crystal	symmetry	case	functional	remark	result
Au(111) bearing 0.9 terrace Br per nm²	-	etch step *AuBr + *Br → AuBr2(g) (the Au is an adatom, and takes Br from the terrace), in-plane supercell area: 1.16 nm2	r²SCAN+rVV10	not checked against measurements	energy change of the surface reaction up to the adsorbed products, without desorption -0.27 eV
gaseous SnI3⁺	-	singlet, cation of: tin triiodide	ωB97X-D3(BJ)	-	net atomic charge of tin in the Hirshfeld scheme 0.52 e; Hirshfeld atomic charge of each I 0.16 e
dissociation of adsorbed CH₂NH₂ into adsorbed CH₂ and NH₂ on the Al-terminated RuAl(100) surface	-	-	r²SCAN+rVV10//rev-vdW-DF2	the same calculation in rev-vdW-DF2 missed its lab check; a stray imaginary mode, so a lower structure may lie near	transition-state energy relative to the adsorbed reactant 1.44 eV
polar orthorhombic (Pca21) Hf₀.₅Zr₀.₅O₂ with Sn on 6.25% of the cation sites	-	(001) film, equibiaxial strain -2%, one SQS realization, cell contents Hf₁₅Zr₁₅Sn₂O₆₄	r²SCAN	not checked against measurements	average clamped static dielectric constant 21.7; ε⊥ (static, normal to the film plane, fixed strain) 23.6; ⟨ε∞⟩ 4.87; low-frequency dielectric constant along [100], the long axis, at constant strain 18.9; κ along b (static, fixed strain) 22.5; static dielectric constant along the polar c axis at fixed strain 23.6
Al substituting for one Ni atom 3.4 Å beneath the (100) surface of ferromagnetic Ni	-	-	rev-vdW-DF2	this method missed its lab check on pure metals	reaction energy for substituting Al for Ni, consuming solid Al and forming ferromagnetic solid Ni -1.57 eV; E_segr from a like site at 5.2 Å depth to this site (negative if exothermic) 0.03 eV
V_O with added N near the a-Al₂O₃/a-InGa₃Zn₂O₈ interface	-	at a depth of 4.9 Å in amorphous InGa₃Zn₂O₈ from interface 1	HSE	one site in one model	net magnetic moment (spin only) in charge state +2 1 μB; d(N–O), shortest bond of the N atom, q = +2 1.31 Å; partial charge of the nitrogen atom from intrinsic atomic orbitals, charge state +2 -0.32 e; maximum Hirshfeld spin moment on a single atom (N), charge state +2 0.53 μB
cyclo[C(C(C)(CH))CHCHC(CH₂)CHCH](ads) + O(ads) → cyclo[C(C(C)₂)CHCHC(CH₂)CHCH](ads) + OH(ads) on Ru(0001)	-	-	r²SCAN+rVV10//rev-vdW-DF2	not checked against measurements	surface reaction energy ΔE, each adsorbate in its own cell 0.66 eV
non-crystalline In–Ga–Zn oxide with [In]:[Ga]:[Zn] = 2:1:2	-	O atom (bonded to 3 In; 3.25 Å from the defect) at an O vacancy holding one H (charge -1; as H on metal; the missing O was bonded to 3 In and 1 Ga; nearest metals Ga at 1.6 Å, In at 2.2 Å, In at 2.4 Å, In at 2.5 Å and Ga at 3.4 Å)	LAK on r²SCAN geometries	such values missed their lab check; a learned potential made the glass; the structure isn't a minimum in HSE06; it may ionize in a larger cell; metals trap two of the electrons, and in HSE06 such forms are almost never as stable as charge +1	C_Q(¹⁷O) 4.90 MHz
Zr substituting for Ga at the 180° domain wall on (213̄0) in wurtzite GaN	-	IDB* inversion domain boundary, kinks every 2½ unit cells, wall step by motion of these kinks, defect charge +1, 1 defect per 87 Å² of wall	r²SCAN+rVV10	not checked against measurements; uncorrected for its images' field, which can attract the wall	defect binding energy at the domain wall, where positive values favour binding 0.150 eV; absolute domain-to-domain energy difference of the defect 0.000 eV
initially bare CoSi2(111), ending in a Si-Co-Si trilayer, after adsorbing 12.8 F per nm²	-	reaction HF(g) → F(surface) + 1/2 H2(g), in-plane supercell area: 1.10 nm2	RPBE//r²SCAN+rVV10	not checked against measurements; a rebuilt layer, which a real surface needn't reach	average reaction energy from zero to this coverage -1.03 eV
loss of H⁻ from NH₃ on gas-phase electron attachment to leave neutral NH₂	-	-	PBE0-D3(BJ)//ωB97X-D3(BJ)	not checked against measurements	thermodynamic threshold (T = 0 K) 3.83 eV
Zr₅Sn₄	P6₃/mcm	r2SCAN-relaxed structure	HSE	-	G/A (ballistic) across (0001) 0.405 ×10¹⁵ S/m²; G/A (ballistic) across (101̄0) 0.258 ×10¹⁵ S/m²; G/A (ballistic) across (112̄0) 0.261 ×10¹⁵ S/m²; G/A (ballistic) across (101̄1) 0.374 ×10¹⁵ S/m²
the gas-phase dissociative electron attachment e⁻ + MgH(NHMe) → MgH⁻ + NHMe	-	-	r²SCAN-D4//ωB97X-D3(BJ)	not checked against measurements	thermodynamic threshold (T = 0 K) 2.20 eV
reaction cyclo[CH2CH2CH2CHCH]* → cyclo[CH2CH2CHCHCH]* + H* on Mo/Si-terminated tetragonal MoSi2(110)	-	-	rev-vdW-DF2	not checked against measurements	surface reaction energy ΔE, each adsorbate in its own cell 0.15 eV
tetragonal (P42/nmc) ZrO₂ co-doped with 3.12 at.% Mg and 6.25 at.% Ta (cation basis)	-	zero pressure, one Zr₂₉Ta₂MgO₆₄ SQS	r²SCAN+rVV10	-	mass density 6.296 g/cm³; effective IR-active phonon frequency 182 cm⁻¹
gas-phase ligand-exchange reaction GeH₄ + Zn(C₂H₅)₂ → GeH₃CH₂CH₃ + ZnH(C₂H₅)	-	-	CCSD(T)//ωB97X-D3(BJ)	not checked against measurements; its basis overbinds saddles with such heavy atoms, so the barrier is probably too low	activation enthalpy at 298 K relative to the separated reactants on the singlet surface 147.3 kJ/mol
the Σ3 (771)/(113)[1-10] asymmetric tilt grain boundary in rock-salt MgO	-	-	GGA-PBEsol	from thin grains and few k-points, so it can be tenths of an eV off; the two grains' band edges are offset, which narrows the gap	energy of the highest occupied state relative to the bulk valence-band top 0.63 eV; lowest empty level relative to the bottom of the bulk conduction band -1.03 eV
clean Cu(111)	-	tetrakis(dimethylamido)hafnium adsorbed on a full inhibitor layer of butyl(dimethylamino)dimethylsilane (bound by SiMe2(nBu)(NMe2) → SiC8H20N* + ½ H2; 1.3 per nm²), less one molecule per cell,, 1.48 nm² periodic slab model	transition-state theory on optB88-vdW//r²SCAN+rVV10	not checked against measurements; with estimated vibrations	activation energy of non-dissociative desorption at 250 °C (Arrhenius) 1.28 eV; base-10 logarithm of the rate constant for desorption of the intact molecule in s⁻¹ at 150 °C 7.0; base-10 logarithm of the rate constant for desorption of the intact molecule in s⁻¹ at 250 °C 10.0; base-10 logarithm of the rate constant for desorption of the intact molecule in s⁻¹ at 350 °C 11.9
B-doped wurtzite Al₀.₆₇Sc₀.₃₃N with B on 8.33% of cation sites	-	(0001) film, biaxial strain ε = +1%, one Al₂₈Sc₁₆B₄N₄₈ quasirandom cell, no domain walls	DFT-LDA	not checked against measurements	elastic constant C11 295 GPa; elastic constant C12 154 GPa; elastic constant C13 131 GPa; elastic constant C33 160 GPa; elastic constant C44 106 GPa
hydrogen-terminated GaN(0001) surface	-	reaction AlCl3(g) + H* → AlCl2* + HCl(g) (exchange with a surface group; the molecule's Cl atom bonds to the surface group's H atom, and the rest of the molecule stays on the surface) at a surface Ga atom, H-covered to 0.75 monolayer, 1.05 nm² periodic surface cell	ωB97M-V//r²SCAN+rVV10	not checked against measurements	reaction barrier starting from an intermediate, E_act 1.56 eV; apparent barrier referenced to separated reactants -0.45 eV; reverse activation barrier with an intermediate as starting state 1.11 eV; overall energy barrier including desorption (largest rise from any state to a later one) 2.03 eV
gas-phase dissociative ionization e⁻ + c-C4F6 → C4F5⁺ (SMILES F[C]1C(F)=C(F)C1(F)F) + F + 2 e⁻	-	parent molecule: hexafluorocyclobutene	ωB97M-V//ωB97X-D3(BJ)	-	thermodynamic threshold (T = 0 K) 13.01 eV
InF(NH₂)⁺ + NH₂⁻ channel in the electron-impact ion-pair dissociation of gas-phase InF(NH₂)₂	-	-	CCSD(T)//ωB97X-D3(BJ)	not checked against measurements	thermodynamic threshold (T = 0 K) 10.07 eV
interstitial C at the metastable form of the coincidence interface of C54 TiSi2(001) with N-terminated wurtzite AlN(000-1)	-	one solute per 0.79 nm² of interface, 4:9 surface-cell match, rotation angle 0.1°, AlN under 2.5% and 1.9% in-plane strain, a shortest, c longest	GGA-PBEsol	the same calculation in r2SCAN missed its lab check; an idealized interface, with no sites tried inside the AlN; the clean interface may be only metastable; the fracture surfaces are metastable; the conductor would break within itself first; includes a transfer of charge that parted faces wouldn't have	Δ(2γ_int) per solute atom in the Rice-Wang model, solute on the AlN fracture surface (negative = embrittling) -1.90 eV
cyclo-C(CH₃)CH₂CH₂CH₂CH₂ adsorbed on the Al/Sc-terminated Al₃Sc(111) surface	-	-	rev-vdW-DF2	-	minimum adsorbate–surface C–Sc distance 2.65 Å; minimum adsorbate–surface C–Al distance 2.17 Å; longest C–C bond in the adsorbed species 1.55 Å
gas-phase ion-pair formation e⁻ + InMe3 → InMe2⁺ + CH3⁻ + e⁻	-	-	PBE0-D3(BJ)//ωB97X-D3(BJ)	not checked against measurements	thermodynamic threshold (T = 0 K) 8.48 eV
amorphous Si₃N₄ surface with 4.3 NH₂ nm⁻² and 4.3 NH nm⁻²	-	inhibitor layer of butanal (bound by butanal → C4H8O*, opening a bond of the surface), 1.16 nm² periodic slab model	HSE06-D3(BJ)//r²SCAN+rVV10	r2SCAN+rVV10 missed its lab check on layers' densities and losses; one more molecule would fit; one patch of a glass that a learned potential made; the slab has a lower form; this layer may not form	ΔE per molecule added, θ = 0 → 0.9 nm⁻² -1.67 eV; ΔE per molecule added, θ = 0.9 → 1.7 nm⁻² -0.98 eV
InGaZnO₄ (amorphous, bare surface)	-	O atom (bonded to C, and to Zn of the surface) of intact adsorbed HCOOH, at a coverage of 0.86/nm²	r²SCAN ΔSCF on r²SCAN+rVV10 geometries	not checked against measurements; one small patch, and a learned potential made the glass; at best metastable, as a reacted form is lower	ΔBE_initial(O 1s) vs. O bonded to C in HCOOH(g) 1.86 eV
amorphous Ta2O5 with 4.7 OH per nm²	-	reaction O-H* + MoO2Cl2 → O-MoOCl2(OH)* at a full inhibitor layer of bis(dimethylamino)dimethylsilane (bound by SiMe2(NMe2)2 + H* → SiC4H12N* + C2H7N; 3.1 per nm²), less one molecule per cell,, 1.27 nm² cell, gas at 10 Pa	transition-state theory on HSE06-D3(BJ)//r²SCAN+rVV10	not checked against measurements; one patch of a glass that a learned potential made; other bonds change too; the product can fall back, so it assumes a further step that takes 1 s; the slab has a lower form; with estimated vibrations	log10(net TOF / s⁻¹) at 250 °C, without competing reactions -6.2; log10(net TOF / s⁻¹) at 400 °C, without competing reactions -7.9; log10(net TOF / s⁻¹) at 550 °C, without competing reactions -8.9
bare Mo(110)	-	reaction EtSH → C2H5S* + H* (EtSH = ethanethiol), 1.12 nm² cell, gas at 10 Pa	transition-state theory on rev-vdW-DF2//r²SCAN+rVV10	this method missed its lab check on sticking probabilities; an upper limit; no saddle was found	log10(net TOF / s⁻¹) at 150 °C, without competing reactions 4.5; log10(net TOF / s⁻¹) at 250 °C, without competing reactions 4.5; log10(net TOF / s⁻¹) at 350 °C, without competing reactions 4.4; log10(net TOF / s⁻¹) at 450 °C, without competing reactions 4.4
bare W(110)	-	reaction [C3H9O3Si]* + HfCl4 → Cl* + [C3H9O3Si]HfCl3* at a full inhibitor layer of trimethoxy(phenyl)silane (bound by SiPh(OMe)3 → SiC9H13O3* + ½ H2; 1.3 per nm²), 1.48 nm² cell	optB88-vdW//r²SCAN+rVV10	not checked against measurements	final-state energy with products adsorbed, relative to reactants at infinite separation -1.54 eV
a-HfO₂ (6.7 OH/nm²)	-	HfCl4 adsorbed on a full inhibitor layer of ethanol (bound by EtOH + OH* → C2H5O* + H2O; 5.9 per nm²), less one molecule per cell,, 1.19 nm² periodic slab model	r²SCAN+rVV10	it binds more strongly between the inhibitors; one patch of a glass that a learned potential made	minimum Cl(molecule)–Hf(surface) distance 3.72 Å; z-position of the precursor Hf relative to the top heavy atom of the undisturbed layer -0.6 Å; Q_Bader(adsorbate) 0.00 e
the reaction Pt(CH2CHCH2)2* → Pt(CH2CHCH2)(CH2CHCH)* + H* on Si-terminated PtSi(011) (axes b < a < c)	-	-	harmonic transition-state theory on rev-vdW-DF2	this method missed its lab check on barriers; the barrier may be too low, as DFT didn't follow the whole path	lg(k_fwd/s⁻¹) at 200 °C 3.6; lg(k_fwd/s⁻¹) at 300 °C 5.2; lg(k_fwd/s⁻¹) at 400 °C 6.3; log10 of the reverse reaction rate per site in s⁻¹ at unit coverages and 300 °C 2.6; log10 of the reaction probability per gas-surface collision at 300 °C 0.0